Computed values

OH-terminated amorphous HfO$_{2}$ (6.7 OH nm⁻²), reaction O-[C3H9Si]* + Hf(OtBu)4 → O-Hf(OtBu)3* + [C3H9Si]OtBu (Hf(OtBu)4 = tetrakis(tert-butoxo)hafnium) at a full inhibitor layer of (dimethylamino)trimethylsilane (bound by SiMe3(NMe2) + H* → SiC3H9* + C2H7N; 2.5 per nm²), less one molecule per cell,, slab cell with a surface area of 1.19 nm² by ωB97M-V//r²SCAN+rVV10 (remark: not checked against measurements; an unconfirmed saddle; crowded by its periodic images; one patch of a glass that a learned potential made) -> surface reaction barrier starting from the adsorbed state 1.79 eV
non-crystalline Ga-Zn oxide of metal composition Ga:Zn = 1:1, Ga atom (bonded to 4 O; 2.41 Å from the defect) at interstitial H (charge -1; as H on metal; nearest metals Zn at 1.7 Å, Zn at 1.9 Å, Ga at 2.4 Å, Ga at 3.2 Å and Zn at 3.3 Å) by r2SCAN (remark: not checked against measurements; a learned potential made the glass; usually not the lowest form at this charge; without the cell's charged background, about 0.2 eV higher per unit of positive charge; with the core hole its sign may differ) -> Ga 1s XPS binding energy shift (initial-state approximation) referenced to the mean of all Ga sites in the defect-free film -0.28 eV, defect-induced initial-state shift in the Ga 1s binding energy of the same atom -0.08 eV
wurtzite AlN with Zn on 8.33% of the cation sites and O on 8.33% of the anion sites, stress-free, one quasi-random Al44Zn4N44O4 cell, single domain by LDA (remark: not checked against measurements) -> piezoelectric tensor element e33 1.58 C/m2, piezoelectric tensor element e31 -0.61 C/m2, piezoelectric tensor element e15 -0.36 C/m2, thin-film piezoelectric stress constant e31,f (clamped) -1.10 C/m2
Ca and Zr co-doped wurtzite Al$_{0.75}$Sc$_{0.25}$N (2.08% and 2.08% of cation sites, respectively), unstressed single-domain crystal, disorder represented by a single Al$_{34}$Sc$_{12}$ZrCaN$_{48}$ quasirandom cell by PBEsol (remark: the same calculation in r2SCAN+rVV10 missed its lab check) -> 33 component of the piezoelectric strain tensor d 19.3 pm/V, 31 component of the piezoelectric strain tensor d -7.2 pm/V, 15 component of the piezoelectric strain tensor d -3.3 pm/V, d33,f piezo coefficient of a clamped thin film (c-axis direction) 10.84 pm/V
Si vacancy near the interface of SiO2 on Si(001) under 1.5% biaxial compression, Δz = 2.1 Å into Si from interface 1, site with coordination 4 (all Si) by HSE06 (remark: one site in one model) -> net magnetic moment (spin only) in charge state -2 0.00 μB, shortest Si-Si distance across the vacancy in charge state -2 2.52 Å
SiHCl adsorbed on the Rh(111) surface by rev-vdW-DF2 (remark: this method missed its lab check) -> ΔE$_{f}$ (vs. SiH$_{4}$(g), HCl(g), H$_{2}$(g)) -2.68 eV
InGaZnO4 (R3m) with Ce on 11.1% of the Ga sites (1.4×10²¹ cm⁻³), crystal with Ga and Zn in separate layers, periodic array of neutral dopants, at the undoped r2SCAN lattice, no spin-orbit coupling by TASK on r²SCAN geometries (remark: the same calculation in HSE06 missed its lab check; dopant states pin the Fermi level, so the carrier count is an estimate) -> BM shift (undoped host, RBA, same electron density n) 0.494 eV, optical effective mass of the undoped host in the rigid-band approximation at the same electron concentration 0.338 mₑ, unscreened intraband plasma energy ħω_p of the dopant-free host with the Fermi level rigidly shifted to the same electron density 1.03 eV
amorphous In-Ga-Zn oxide (In:Ga:Zn = 1:1:4), Zn atom (bonded to 5 O; 3.94 Å from the defect) at interstitial H (charge -1; as a hydroxyl; nearest metals Zn at 2.2 Å, Zn at 2.4 Å, Zn at 2.4 Å, Ga at 2.6 Å and In at 2.9 Å) by r2SCAN (remark: such values missed their lab check; a learned potential made the glass; it may ionize in a larger cell; metals trap two of the electrons, and in HSE06 such forms are almost never as stable as charge +1) -> C_Q(⁶⁷Zn) -26.3 MHz, quadrupolar asymmetry parameter η$_{Q}$ 0.68
HfRh$_{3}$B (Pm$\bar{3}$m), crystal structure from r2SCAN by r2SCAN (remark: its Fermi surface is small, so slight doping could change this greatly; it has a gap, or nearly one, in some functional, so may be no metal) -> average Fermi velocity 3.48 ×10⁵ m/s
AlClI adsorbed on Al/Ni-terminated NiAl(110) by RPBE//rev-vdW-DF2 (remark: the same calculation in rev-vdW-DF2 missed its lab check; some starts fell apart, so it may be short-lived) -> energy of formation from Al(s), HCl(g), HI(g) and H$_{2}$(g) -2.72 eV
amorphous Ga-Zn oxide (Ga:Zn = 1:5), Ga atom (bonded to 4 O at 1.83 to 1.89 Å) (the lower in coupling of 2 such), defect-free, quenched sample 2 by r2SCAN (remark: such values missed their lab check; a learned potential made the glass; the sign means little, as η is near 1) -> ⁷¹Ga quadrupolar coupling constant C_Q -13.5 MHz, quadrupolar asymmetry parameter η$_{Q}$ 0.99
gas-phase dissociative electron attachment e⁻ + InMe(SiMe3) → InMe⁻ + SiMe3 by B2GP-PLYP-D3(BJ)//ωB97X-D3(BJ) (remark: not checked against measurements) -> thermodynamic threshold (T = 0 K) 0.97 eV
the reaction NH2* + O* → NH* + OH* on Ir(111) by r²SCAN+rVV10//rev-vdW-DF2 (remark: the same calculation in rev-vdW-DF2 missed its lab check) -> barrier height from the separately adsorbed reactants 1.16 eV
bare (101) surface of anatase TiO$_{2}$, surface O atom (bonded to 2 Ti, and to Hf of the adsorbate; level with the adsorbate-free surface's top heavy atom; one of 2 alike) beside the adsorbed product of the step Hf(NMe2)4 → Hf(NMe2)3* + NMe2*, adsorbate coverage of 0.86 per nm² by r²SCAN ΔSCF on r²SCAN+rVV10 geometries (remark: its lab check passed, but had no case like this; the product may have lower forms) -> oxygen 1s ionisation energy referred to the adsorbate-free surface's vacuum level after calibration against a single measured line 535.60 eV, XPS chemical shift of O 1s from the substrate component 0.02 eV, O 1s BE shift from the substrate line (initial-state part only) -0.12 eV, O 1s core-level shift from the substrate line (final-state part only) 0.14 eV
non-crystalline In$_{2}$O$_{3}$, In atom (bonded to 5 O; 2.94 Å from the defect) at interstitial H (charge +1; as a hydroxyl; nearest metals In at 2.6 Å, In at 2.7 Å, In at 2.8 Å, In at 2.9 Å and In at 3.1 Å) by r2SCAN (remark: such values missed their lab check, which had only other elements; a learned potential made the glass) -> quadrupole coupling constant C_Q of ¹¹⁵In 263 MHz, quadrupolar asymmetry parameter η$_{Q}$ 0.07
metathesis reaction Co(CH$_{2}$CHCH$_{2}$)(CO)$_{3}$ + SiH$_{2}$Cl$_{2}$ → CoH(CO)$_{3}$ + SiHCl$_{2}$CH$_{2}$CHCH$_{2}$ in the gas phase by transition-state theory with Eckart tunneling on ωB97M-V//ωB97X-D3(BJ) (remark: not checked against measurements; part of the path wasn't followed, so the barrier may be higher) -> log10 of the high-pressure-limit rate constant (cm³ molecule⁻¹ s⁻¹) at 100 °C -29.1, log10 of the high-pressure-limit rate constant (cm³ molecule⁻¹ s⁻¹) at 200 °C -26.1, log10 of the high-pressure-limit rate constant (cm³ molecule⁻¹ s⁻¹) at 300 °C -24.2, log10 of the high-pressure-limit rate constant (cm³ molecule⁻¹ s⁻¹) at 400 °C -22.8
cyclo[CH(SiI3)CHCHCHCH] adsorbed on Si-terminated PtSi(011) (axes b < a < c) by r²SCAN+rVV10//rev-vdW-DF2 (remark: the same calculation in rev-vdW-DF2 missed its lab check on binding energies) -> free energy of adsorption with harmonic vibrational contributions at 200 °C and 10 Pa -1.12 eV, free energy of adsorption with harmonic vibrational contributions at 300 °C and 10 Pa -0.79 eV, free energy of adsorption with harmonic vibrational contributions at 400 °C and 10 Pa -0.46 eV
low-density non-crystalline InGaZnO$_{4}$ (mass density 4.75 g/cm³), Ga atom (bonded to 4 O; 3.14 Å from the defect) at interstitial H (charge -1; as H on metal; nearest metals In at 1.8 Å, Ga at 2.7 Å, Zn at 2.8 Å, Ga at 3.1 Å and In at 3.3 Å) by r2SCAN (remark: not checked against measurements; a learned potential made the glass; usually not the lowest form at this charge; without the cell's charged background, about 0.2 eV higher per unit of positive charge; with the core hole its sign may differ) -> Ga 1s XPS binding energy shift (initial-state approximation) referenced to the mean of all Ga sites in the defect-free film 0.21 eV, defect-induced initial-state shift in the Ga 1s binding energy of the same atom -0.17 eV
(Ga, H) co-doped rutile TiO$_{2}$ (2 Ti-site Ga and 2 interstitial H in 8 f.u.), lowest-energy ordering found, stress-free lattice, symmetry P1, ideal rutile axes chosen so that a ≤ b, single domain, mechanically clamped response at 0 K by PBEsol (remark: the same calculation in r2SCAN+rVV10 missed its lab check; undoped rutile TiO2 comes out much too soft) -> average static dielectric constant 68.4, static dielectric constant along a 50.4, zero-frequency dielectric constant for E ∥ b 54.0, zero-frequency relative permittivity for E ∥ c 101
clean copper (111) surface, inhibitor layer of butylamine (bound by BuNH2 → C4H10N* + ½ H2), slab cell with a surface area of 1.48 nm² by rev-vdW-DF2//r²SCAN+rVV10 (remark: r2SCAN+rVV10 missed its lab check on layers' densities and losses; the full layer is unfavourable at 200 °C and 100 Pa) -> saturated surface coverage, with filling stopped when sites run out or the energy gain per further molecule is more than 0.5 eV below that of the first 6.1 molecules per nm²
Si(100)-2×1 surface saturated with H–Si–Si–OH dimers, all oriented the same way within a row, surface Si atom (bonded to O and 3 Si; 2.6 Å below the adsorbate-free surface's top heavy atom) beside reacted H2O2 (split into 2 × OH (on Si)), adsorbate coverage of 0.85 per nm² by PBEsol ΔSCF on r²SCAN+rVV10 geometries (remark: other products may be lower) -> silicon 2p3/2 ionisation energy referred to the adsorbate-free surface's vacuum level after calibration against a single measured line 104.51 eV, XPS chemical shift of Si 2p3/2 from the substrate component 0.80 eV
the gas-phase ligand exchange RhCp(CO)2 + Al(CH3)3 → Rh(CH3)(CO)2 + Al(CH3)2Cp by ωB97X-D3(BJ) -> entropy of the singlet transition state relative to the separated reactants at 298 K and 1 bar -200.0 J/(mol K), zero-point energy correction to the activation enthalpy from separated reactants (singlet pathway) 5.1 kJ mol⁻¹
D023 zirconium trialuminide, crystal structure from r2SCAN by LAK -> specific Sharvin conductance, (001) plane 0.296 ×10¹⁵ S/m², specific Sharvin conductance, (100) plane 0.432 ×10¹⁵ S/m², specific Sharvin conductance, (110) plane 0.430 ×10¹⁵ S/m², specific Sharvin conductance, (101) plane 0.429 ×10¹⁵ S/m², specific Sharvin conductance, (111) plane 0.427 ×10¹⁵ S/m²
amorphous In-Ga-Zn oxide (In:Ga:Zn = 1:4:1), O atom (bonded to 1 In and 2 Ga at 1.86 to 2.11 Å) (the lower in coupling of 2 such), defect-free, quenched sample 1 by HSE06 on r²SCAN geometries (remark: such values missed their lab check; a learned potential made the glass) -> electric quadrupole coupling constant C_Q of the O-17 nucleus 3.96 MHz